Computed values

Crystal & Space group & Case & Theory & Remark & Result \\
\hline
Co-In compound Co3In2 & R-3m & - & PET-OMat-S (machine-learned potential) & without LO-TO splitting & highest zone-center phonon 249 cm-1 \\
hafnium titanium nitride HfTiN2 & P-6m2 & - & MACE-MPA-0 (machine-learned potential) & - & volume 10.6 Å³/atom \\
AuK5O2I2 & Pbam & at a pressure of 4 GPa & PBE+D3(BJ) & doubtful: the result may have an error that comes from the set-up or the analysis & hole mass (harmonic mean over directions) 3.823 m_e \\
TiHf2GeO8 & P2 & - & DFT-r2SCAN & - & lattice constant a 5.428 Å; lattice constant b 5.445 Å; lattice constant c 5.692 Å; density 6.774 g/cm³; mean distance to the nearest neighbour 1.928 Å; β of the conventional cell 118.1 ° \\
bazirite (ZrBaSi3O9) & - & - & HSEsol & - & computed band gap 6.30 eV \\
MoW3S4Se4 & P3m1 & under uniaxial strain of -2.4% in the [1-100] direction & PBE+D3(BJ) & - & lattice constant a 3.160 Å; lattice constant c 25.00 Å; density 8.263 g/cm³; mean distance to the nearest neighbour 2.442 Å; shortest distance from W to its first shell of neighbours 2.394 Å; longest distance from W to its first shell of neighbours 2.532 Å \\
CsAuSe & Cmcm & - & DFT-PBEsol & - & longest distance from Se to its first shell of neighbours 2.423 Å \\
palladium cobalt boride PdCoB2 & I-4m2 & - & PET-OMat-S (machine-learned potential) & - & volume 9.2 Å³/atom \\